DFT results

| Compound | System | Functional | Remark | Reactive adsorption energy from the gas (negative if exothermic) [eV] |
|---|---|---|---|---|
| SiHMe3 adsorbed on bare amorphous InGaZnO4 | coverage 0.86 per nm², reacted: split into SiC3H9 (on O) and H (on O), 1 Si-H bond opened | r2SCAN+rVV10 | not checked against measurements; electrons probably enter the slab's conduction band, so it's sensitive to the cell and method; one small patch, and a learned potential made the glass; other products may be lower | -1.76 |
| HI adsorbed on bare Ge(100), with buckled dimers (p(2×2)) | coverage 0.78 per nm², reacted: split into I (on Ge) and H (on Ge), 1 I-H bond opened | RPBE-D3//r2SCAN+rVV10 | the same calculation in r2SCAN+rVV10 missed its lab check | -1.88 |
| NH₂ on partially silylated alpha-cristobalite SiO₂(101) with 2.4 OSiMe3 and 2.4 OH per nm² | coverage 0.61 per nm², reacted: its N on 1 Si, CH3 came loose from the slab, and in the surface 1 Si-C bond opened | ωB97M-V//r2SCAN+rVV10 | not checked against measurements; one of several forms of this termination; other products may be lower | -0.88 |
| AlEt3 adsorbed on Si0.5Ge0.5(100), with OH on each dimer's Si and H on its Ge, on alternate sides of the row | coverage 0.82 per nm², reacted: split into AlC4H11O (with OH from the surface, unbound) and C2H5 (on Si), 1 Al-C bond opened | HSE06-D3//r2SCAN+rVV10 | not checked against measurements; one random arrangement of the alloy; counts from the monomer, though the vapour can be largely dimers; other products may be lower | -1.78 |
| XeF₂ on amorphous Al₂O₃ bearing 7.2 nm⁻² F | coverage 0.90 per nm², reacted: split into Xe (unbound) and 2 × F (on Al), 2 Xe-F bonds opened | r2SCAN+rVV10 | not checked against measurements; one small patch, and a learned potential made the glass; the surface is metastable, as it has a lower form; other products may be lower | -3.10 |
| TiCl4 adsorbed on W(110), with half a layer of O in threefold hollows (2×1) | coverage 0.88 per nm², reacted: split into TiCl3 (on O and W) and Cl (on W), 1 Ti-Cl bond opened | vdW-DF2 | not checked against measurements; other products may be lower | -1.10 |
| H₂O on GaAs(110) with every top Ga capped by one OH and every top As capped by one H | coverage 0.74 per nm², reacted: split into OH2 (with H from the surface, unbound) and H (on O), 1 O-H bond opened | HSE06-D3//r2SCAN+rVV10 | not checked against measurements; the surface is metastable, as it has a lower form; other products may be lower | -1.10 |
| InMe3 adsorbed on TiN(111), with a full layer of O in the places of the next N | coverage 1.08 per nm², reacted: split into InC2H6 (on O) and CH3 (on Ti), 1 In-C bond opened | vdW-DF2 | not checked against measurements; an idealized termination; other products may be lower | -1.80 |
| HCl on unpassivated InP(110) | coverage 0.68 per nm², reacted: split into Cl (on In) and H (on P), 1 Cl-H bond opened | RPBE-D3//r2SCAN+rVV10 | the same calculation in r2SCAN+rVV10 missed its lab check; other products may be lower | -1.20 |
| CoCp(CO)2 adsorbed on Si(100)-(2×1), with one F on each dimer atom | coverage 0.85 per nm², reacted: 1 of its O on 1 Si, 1 of its C on 1 Si, inserted into a surface bond, and in the surface 1 Si-Si bond opened | HSE06-D3//r2SCAN+rVV10 | not checked against measurements; other products may be lower | -0.48 |
| adsorbed ClF on bare Cu(111) | coverage 1.14 per nm², reacted: split into F (on Cu) and Cl (on Cu), 1 Cl-F bond opened | vdW-DF2 | the same calculation in r2SCAN+rVV10 missed its lab check | -4.16 |
| TiCl₄ on GaN(101̄0) capped by one F per surface Ga and one H per surface N | coverage 1.01 per nm², reacted: split into TiFCl3 (with F from the surface, on F) and Cl (on Ga), 1 Ti-Cl bond opened | HSE06-D3//r2SCAN+rVV10 | not checked against measurements; other products may be lower | -1.79 |
| NH₂ on H-covered Ru(0001) (θ_H = 1 ML, fcc hollows) | coverage 0.99 per nm², reacted: NH3 (with H from the surface, on Ru) | vdW-DF2 | not checked against measurements; other products may be lower | -2.56 |
| HF on Ir(111) with one fcc-hollow O per four surface Ir atoms in a (2×2) arrangement | coverage 0.98 per nm², reacted: split into F (on Ir) and H (on O), 1 F-H bond opened | rev-vdW-DF2 | not checked against measurements; other products may be lower | -0.38 |
| Br₂ on unpassivated NiAl(110) | coverage 1.08 per nm², reacted: split into 2 × Br (on Al and Ni), 1 Br-Br bond opened | vdW-DF2 | the same calculation in r2SCAN+rVV10 missed its lab check | -2.90 |
| AlH3(NMe3) adsorbed on bare CoSi2(111), ending in a Si-Co-Si trilayer | coverage 0.91 per nm², reacted: split into AlC3H11N (on Co and Si) and H (on Co), 1 Al-H bond opened | r2SCAN+rVV10 | not checked against measurements; other products may be lower | -2.94 |
| ZnMe2 adsorbed on hydroxylated wurtzite ZnO(0001), with 5.6 bridging OH per nm² | coverage 0.92 per nm², reacted: split into ZnCH3 (on O) and CH3 (on Zn), 1 Zn-C bond opened | RPBE-D3//r2SCAN+rVV10 | not checked against measurements; the slab has an unscreened polarization field; other products may be lower | -1.68 |
| atomic N adsorbed on chlorinated monoclinic HfO2(-111), with 2.3 terminal Cl and 6.9 bridging Cl per nm² | coverage 0.76 per nm², reacted: NCl (with Cl from the surface, on Hf) | r2SCAN+rVV10 | not checked against measurements; other products may be lower | -1.70 |
| SiCl4 adsorbed on bare θ-TaN(0001), ending in Ta | coverage 1.12 per nm², reacted: split into SiCl (on Ta) and 3 × Cl (on Ta), 3 Si-Cl bonds opened | r2SCAN+rVV10 | this method missed its lab check; the surface is metastable, as it has a lower form; other products may be lower | -7.72 |
| Si2H6 adsorbed on hydroxylated anatase TiO2(001), with 4.7 terminal OH per nm² | coverage 0.78 per nm², reacted: split into SiH4 (unbound) and SiH2 (on O), 1 Si-Si and 1 Si-H bonds opened and 1 Si-H bond formed | HSE06-D3//r2SCAN+rVV10 | not checked against measurements; electrons probably enter the slab's conduction band, so it's sensitive to the cell and method; the real surface's reconstruction is left out; other products may be lower | -1.52 |
| CF₂ adsorbate on a clean bixbyite Y₂O₃(111) slab | coverage 0.52 per nm², reacted: split into CO (with O from the surface, on Y) and 2 × F (on Y), 2 C-F bonds opened | HSE06-D3//r2SCAN+rVV10 | not checked against measurements; other products may be lower | -5.70 |
| ZnEt2 adsorbed on hydroxylated bixbyite In2O3(111), with 3.4 bridging OH per nm² | coverage 0.56 per nm², reacted: split into ZnC2H5 (on O) and C2H5 (on O), 1 Zn-C bond opened | rev-vdW-DF2//r2SCAN+rVV10 | not checked against measurements; electrons probably enter the slab's conduction band, so it's sensitive to the cell and method; other products may be lower | -1.94 |
| ZrCl4 adsorbed on bare β-Ga2O3(010) | coverage 0.73 per nm², reacted: split into ZrCl3 (on Ga and O) and Cl (on Ga), 1 Zr-Cl bond opened | r2SCAN+rVV10 | not checked against measurements; the surface is metastable, as it has a lower form; other products may be lower | -4.47 |
| SiH₂I₂ adsorbed on the hydroxylated monoclinic ZrO₂ (1̄11) surface (4.5 bridging OH/nm²) | coverage 0.75 per nm², reacted: split into SiH2 (on O and Zr), I (on Zr) and I (unbound), 2 I-Si bonds opened | rev-vdW-DF2//r2SCAN+rVV10 | not checked against measurements; other products may be lower | -2.18 |